Task: estimate the ωB97X-D3(BJ) result for the gas-phase reaction Ru(cyclo[CHCHCHCHN])(EtCp) + Si(O)(OSiH3)3 → Ru(cyclo[C(CHCH3)CHCHCHCH])(cyclo[CHCHCHCHN]) + Si(OH)(OSiH3)3 (second reactant: a molecular model of a non-bridging oxygen, which is an Si-O radical; surface modeled: silica).
Answer: distance between the C and H atoms of the reacting bond in the first reactant 1.10 Å, C–H Mayer bond order in the first reactant (reacting bond) 0.94, Hirshfeld stockholder charge of the first reactant's ruthenium atom 0.31 e and net atomic charge on the first reactant's reaction-site C from Hirshfeld population analysis -0.07 e

Q: What does ωB97X-D3(BJ) give for the gas-phase abstraction Ru(MeCp)2 + H → Ru(cyclo[C(CH2)CHCHCHCH])(MeCp) + H2?
A: The distance between the C and H atoms of the reacting bond in the first reactant is 1.10 Å, the C–H Mayer bond order in the first reactant (reacting bond) is 0.96, the Hirshfeld stockholder charge of the first reactant's ruthenium atom is 0.30 e and the net atomic charge on the first reactant's reaction-site C from Hirshfeld population analysis is -0.11 e.

Task: estimate the ωB97X-D3(BJ) result for the transition state of the gas-phase abstraction Ti(CH3)2Cp2 + O → Ti(CH2)(CH3)Cp2 + OH (triplet path).
Answer: length of the C-H bond being cleaved 1.21 Å, MBO of the breaking C–H bond 0.64, d(O–H) of the forming bond 1.36 Å and Mayer bond order between the bond-forming O and H atoms 0.35

Q: What does ωB97X-D3(BJ) give for the reactant complex of the gas-phase abstraction Ni(acac)2 + NH2 → Ni(CH3C(O)CHC(CH2)O)(acac) + NH3 (quartet; acac: acetylacetonate)?
A: The C–H distance (bond broken in the reaction) is 1.10 Å, the bond order (Mayer) of the C–H bond broken on going from reactants to products is 0.96, the separation of the nitrogen and hydrogen atoms between which the reaction forms a bond is 4.66 Å and the Mayer bond index of the N-H bond that the reaction creates is 0.00.

Q: What does ωB97X-D3(BJ) give for the gas-phase abstraction Sc(Me-amd)Cp2 + H → Sc(CH3NC(CH3)NCH2)Cp2 + H2 (Me-amd: N,N'-dimethylacetamidinate)?
A: The distance between the C and H atoms of the reacting bond in the first reactant is 1.11 Å, the C–H Mayer bond order in the first reactant (reacting bond) is 0.94, the Hirshfeld stockholder charge of the first reactant's scandium atom is 0.42 e and the net atomic charge on the first reactant's reaction-site C from Hirshfeld population analysis is -0.06 e.

Q: What does ωB97X-D3(BJ) give for the gas-phase abstraction Co(Me-amd)2 + CH3 → Co(CH3NC(CH3)NCH2)(Me-amd) + CH4 (Me-amd: N,N'-dimethylacetamidinate)?
A: The C–H internuclear separation for the new bond in the second-listed product is 1.10 Å, the Mayer bond order between the newly bonded C and H atoms in the second product is 1.00 and the q_Hirshfeld(C) in product 2 is -0.17 e.

Task: estimate the ωB97X-D3(BJ) result for the reactant complex of the gas-phase abstraction Cu(iPr-amd) + NH2 → Cu(CH3CH(CH2)NC(CH3)NCH(CH3)CH3) + NH3 (doublet; iPr-amd: N,N'-diisopropylacetamidinate).
Answer: C–H distance (bond broken in the reaction) 1.10 Å, bond order (Mayer) of the C–H bond broken on going from reactants to products 0.96, separation of the nitrogen and hydrogen atoms between which the reaction forms a bond 3.78 Å and Mayer bond index of the N-H bond that the reaction creates 0.00

Task: estimate the ωB97X-D3(BJ) result for the abstraction reaction (EtCp)Ir(CO)2 + CH3 -> Ir(cyclo[C(CHCH3)CHCHCHCH])(CO)2 + CH4 (gas phase).
Answer: distance between the C and H atoms of the reacting bond in the first reactant 1.10 Å, C–H Mayer bond order in the first reactant (reacting bond) 0.94, Hirshfeld stockholder charge of the first reactant's iridium atom 0.04 e and net atomic charge on the first reactant's reaction-site C from Hirshfeld population analysis -0.07 e

Task: estimate the ωB97X-D3(BJ) result for Pt(acac)2 + CH3 → Pt(CH3C(O)CHC(CH2)O)(acac) + CH4 in the gas phase (acac: acetylacetonate).
Answer: distance between the C and H atoms of the reacting bond in the first reactant 1.10 Å, C–H Mayer bond order in the first reactant (reacting bond) 0.96, Hirshfeld stockholder charge of the first reactant's platinum atom 0.34 e and net atomic charge on the first reactant's reaction-site C from Hirshfeld population analysis -0.11 e

Task: estimate the ωB97X-D3(BJ) result for the gas-phase abstraction Rh(EtCp)(cod) + CH3 → Rh(cyclo[CH2CH2CHCHCH2CHCHCH])(EtCp) + CH4 (cod: 1,5-cyclooctadiene).
Answer: C–H internuclear separation for the new bond in the second-listed product 1.10 Å, Mayer bond order between the newly bonded C and H atoms in the second product 1.00 and q_Hirshfeld(C) in product 2 -0.17 e

Task: estimate the ωB97X-D3(BJ) result for the transition state of the gas-phase abstraction Ni(tmeda)Cl2 + NH2 → Ni(CH3N(CH3)CH2CHN(CH3)CH3)Cl2 + NH3 (doublet path; tmeda: tetramethylethylenediamine) (remark: spin-contaminated).
Answer: length of the C-H bond being cleaved 1.21 Å, MBO of the breaking C–H bond 0.68, d(N–H) of the forming bond 1.49 Å and Mayer bond order between the bond-forming N and H atoms 0.30

Q: What does ωB97X-D3(BJ) give for the reactant complex for gas-phase abstraction from Ti(CH3)Cl3 by atomic hydrogen to give Ti(CH2)Cl3 and H2 (doublet)?
A: The C–H distance (bond broken in the reaction) is 1.10 Å, the bond order (Mayer) of the C–H bond broken on going from reactants to products is 0.91, the H–H distance (bond formed in the reaction) is 3.07 Å and the bond order (Mayer) of the H-H bond created by the reaction is 0.00.

Q: What does ωB97X-D3(BJ) give for the product complex of the gas-phase abstraction Rh(cod)Cp + F → Rh(cyclo[CH2CH2CHCHCH2CHCHCH])Cp + HF (doublet; cod: 1,5-cyclooctadiene)?
A: The C–H distance (bond broken in the reaction) is 2.61 Å, the bond order (Mayer) of the C–H bond broken on going from reactants to products is 0.00, the separation of the fluorine and hydrogen atoms between which the reaction forms a bond is 0.95 Å and the Mayer bond index of the F-H bond that the reaction creates is 0.90.

Q: What does ωB97X-D3(BJ) give for the reactant complex of the gas-phase abstraction Si(OCH3)4 + Cl → Si(OCH2)(OCH3)3 + HCl (doublet)?
A: The C–H distance (bond broken in the reaction) is 1.10 Å, the bond order (Mayer) of the C–H bond broken on going from reactants to products is 0.97, the separation of the chlorine and hydrogen atoms between which the reaction forms a bond is 3.04 Å and the Mayer bond index of the Cl-H bond that the reaction creates is 0.00.

Q: What does ωB97X-D3(BJ) give for the transition state of the gas-phase abstraction Pt(CH3)2(cod) + Br → Pt(cyclo[CH2CH2CHCHCH2CHCHCH])(CH3)2 + HBr (doublet path; cod: 1,5-cyclooctadiene)?
A: The length of the C-H bond being cleaved is 1.46 Å, the MBO of the breaking C–H bond is 0.36, the d(Br–H) of the forming bond is 1.59 Å and the Mayer bond order between the bond-forming Br and H atoms is 0.66.

Task: estimate the ωB97X-D3(BJ) result for the first-order saddle point along the gas-phase abstraction path from Nb(CH3O)5 + CH3 to Nb(CH3O)4(HCHO) + CH4 (doublet path).
Answer: length of the C-H bond being cleaved 1.29 Å, MBO of the breaking C–H bond 0.59, d(C–H) of the forming bond 1.42 Å and Mayer bond order between the bond-forming C and H atoms 0.46

Task: estimate the ωB97X-D3(BJ) result for Ni(tmeda)Cl2 + F → Ni(CH3N(CH2)CH2CH2N(CH3)CH3)Cl2 + HF (gas-phase abstraction) (tmeda: tetramethylethylenediamine).
Answer: distance between the C and H atoms of the reacting bond in the first reactant 1.10 Å, C–H Mayer bond order in the first reactant (reacting bond) 0.94, Hirshfeld stockholder charge of the first reactant's nickel atom 0.28 e and net atomic charge on the first reactant's reaction-site C from Hirshfeld population analysis -0.06 e

Q: What does ωB97X-D3(BJ) give for the transition state of the gas-phase oxidative addition TaHCp2 + CH4 → TaH2(CH3)Cp2 (singlet path)?
A: The length of the C-H bond being cleaved is 1.43 Å, the MBO of the breaking C–H bond is 0.35, the d(Ta–C) of the forming bond is 2.44 Å, the Mayer bond order between the bond-forming Ta and C atoms is 0.62, the d(Ta–H) of the forming bond is 1.76 Å and the Mayer bond order between the bond-forming Ta and H atoms is 0.57.